Simulation summary

* SiO2 (C2/m, no. 12), substitutional carbon impurity at the oxygen site (site 8 of 8), 1 in every 24 substituted: GGA-PBEsol substitutional energy 8.3 eV
* ScBiS2 (C2/c, no. 15): HSE density of electronic states g(E) within roughly 0.4 eV on either side of the Fermi level 0.108 states/eV per atom
* La5IrGa2 (Pbam, no. 55), neutral lanthanum-site vacancy (next to 2 Ir), 32-atom supercell, referenced to the pure elements: r²SCAN defect formation enthalpy ΔHf 1.9 eV
* MnIrSn (F-43m): PET-OMat-S (machine-learned potential) polycrystalline P-wave velocity 3.697 km/s, aggregate shear-wave velocity VS 1.421 km/s, Debye temperature (elastic) 178.8 K
* TiMnGaC (P-6m2, no. 187), neutral manganese-site vacancy, 32-atom host supercell: r²SCAN density of electronic states g(E) within roughly 0.4 eV on either side of the Fermi level 0.465 states/eV per atom, degree of spin polarisation around EF 15.34 %, total magnetic moment per cell 14.1 Bohr magnetons, maximum spin magnetic moment on a single atom 2.434 Bohr magnetons
* LuH3 (P-3c1, no. 165), neutral oxygen in an interstitial position, hydrogen-rich, 24 atoms/cell: OFR2 (remark: doubtful: it includes the strain energy of another functional's geometry) defect formation enthalpy ΔHf -2.9 eV
* NbRh2Zn (I4/mmm, no. 139), neutral niobium-on-zinc antisite defect, 32-atom supercell, referenced to the pure elements: GGA-PBEsol defect formation enthalpy ΔHf 0.9 eV
* W3Cr2 (P4/mmm), (110) surface, 8.6 Å film: HSEsol (remark: doubtful: it includes the strain energy of another functional's geometry) γ_surf 4.0 J m⁻²